Task: estimate the PBEsol ΔSCF on r²SCAN+rVV10 geometries result for a C atom (bonded to 3 H and N; C-N 1.45 Å; one of 4 alike) of intact adsorbed Sn(NMe2)4 on pristine Al(111) (adsorbed at an areal density of 0.91/nm²) (remark: its lab check passed, but had no case like this; partly dissociated, with a bond stretched by over 18%; at best metastable, as a reacted form is lower; the hole is probably overscreened in this small cell; a charge-transfer final state, so the main line may lie higher).
Answer: binding energy of the C 1s photoemission line (zero at the Fermi level, calibrated using one measured line) 285.71 eV

Q: What does HSE06 ΔSCF on r²SCAN+rVV10 geometries give for a C atom (bonded to 3 H and N; C-N 1.45 Å; one of 9 alike) of intact adsorbed Ta(NMe2)5 on clean monoclinic HfO2(-111) slab (adsorbed at an areal density of 0.76/nm²) (remark: its lab check passed, but had no case like this; partly dissociated, with a bond stretched by over 18%)?
A: The C 1s binding energy (referenced to the vacuum level of the adsorbate-free surface, calibrated to one measured line) is 290.82 eV.

Task: estimate the PBEsol ΔSCF on r²SCAN+rVV10 geometries result for a C atom (in C6H18N3Sn; bonded to 3 H and N; one of 6 alike) of reacted Sn(NMe2)4 (split into C6H18N3Sn (on Ge) and C2H6N (on Ge)) on clean Ge(100)-p(2×2) with buckled dimers (adsorbed at an areal density of 0.78/nm²) (remark: its lab check passed, but had no case like this; other products may be lower).
Answer: C 1s binding energy (referenced to the vacuum level of the adsorbate-free surface, calibrated to one measured line) 290.30 eV

Q: What does r²SCAN ΔSCF on r²SCAN+rVV10 geometries give for a C atom (in C14H20HfO; bonded to 2 C and Hf, and to Mo of the surface) of reacted Hf(MeCp)2Me(OMe) (rearranged) on pristine Mo(110) (adsorbed at an areal density of 0.65/nm²) (remark: its lab check passed, but had no case like this; other products may be lower)?
A: The binding energy of the C 1s photoemission line (zero at the Fermi level, calibrated using one measured line) is 283.19 eV.

Task: estimate the HSE06 ΔSCF on r²SCAN+rVV10 geometries result for a C atom (in C11H25HfN3; bonded to H, 2 C and Hf; one of 5 alike) of reacted HfCp(NMe2)3 (turned into C11H25HfN3 (with H2 from the slab, on O)) on hydroxylated β-Ga2O3(010) (5.8 terminal OH/nm², 5.8 bridging OH/nm²) (adsorbed at an areal density of 0.73/nm²) (remark: its lab check passed, but had no case like this; other products may be lower).
Answer: C 1s binding energy (referenced to the vacuum level of the adsorbate-free surface, calibrated to one measured line) 290.10 eV

Q: What does r²SCAN ΔSCF on r²SCAN+rVV10 geometries give for a surface C atom (bonded to H and 3 C; 0.1 Å above the adsorbate-free surface's top heavy atom) beside reacted EtOH (split into C2H5O (on C) and H (on C)) on unpassivated diamond (100) 2×1 with symmetric dimers (adsorbed at an areal density of 0.99/nm²) (remark: other products may be lower)?
A: The C 1s binding energy (referenced to the vacuum level of the adsorbate-free surface, calibrated to one measured line) is 290.44 eV, the ΔE_B(C 1s) relative to the substrate line is -0.52 eV, the C 1s core-level shift excluding final-state screening, relative to the same line of the substrate is -0.67 eV and the final-state relaxation term in BE(C 1s) − BE(substrate C 1s) is 0.15 eV.

Q: What does HSE06 ΔSCF on r²SCAN+rVV10 geometries give for a C atom (bonded to H and 2 C; one of 4 alike) of intact adsorbed benzotriazole on bare anatase TiO2(101) (coverage 0.86 per nm²) (remark: its lab check passed, but had no case like this)?
A: The C 1s binding energy (referenced to the vacuum level of the adsorbate-free surface, calibrated to one measured line) is 290.55 eV.

Task: estimate the HSE06 ΔSCF on r²SCAN+rVV10 geometries result for a C atom (in C2H5; bonded to 2 H and C, and to Si of the surface) of reacted ZnEt2 (split into C2H5Zn (on N) and C2H5 (on Si)) on clean (10-10) surface of β-Si3N4 (adsorbed at an areal density of 0.76/nm²) (remark: its lab check passed, but had no case like this; other products may be lower).
Answer: C 1s binding energy (referenced to the vacuum level of the adsorbate-free surface, calibrated to one measured line) 289.92 eV